* CuAl (P-6m2, No. 187), +2% uniaxial strain along [1-100]: EAM (force field) energy relative to the unstrained structure 1.863 meV/atom, uniaxial stress (+ tensile, − compressive) 2.212 GPa
* Nb<sub>2</sub>GeO<sub>2</sub>, freestanding sheet: SCAN work function 5.27 eV
* CrNaSe<sub>2</sub> (R-3m, No. 166): GGA-PBEsol mass density 4.786 g cm⁻³, average nearest-neighbor distance 2.637 Å, cell parameter a 3.719 Å, c 20.24 Å, average distance from the Se site to its 3 nearest neighbors 2.530 Å; vs expt.: a = 3.708, c = 20.29 Å (CsCl2I type)
* ordered W<sub>0.5</sub>Mo<sub>0.5</sub>S<sub>1.25</sub>Se<sub>0.75</sub>, freestanding sheet: PW91 calculated band gap 1.63 eV